DFT results

argutite (germanium dioxide), H dopant on an O site by DD-RSH-CAM -> H–Ge nearest-neighbour bond length for charge +1 1.84 angstrom, H dopant offset from the lattice site at q = +1 0.14 angstrom, H–Ge nearest-neighbour bond length for charge -1 1.48 angstrom, H dopant offset from the lattice site at q = -1 0.57 angstrom